First-principles data

Zn2NiSbO6 (P2_1/m); r²SCAN+U; net spin moment: 0.00 Bohr magnetons per atom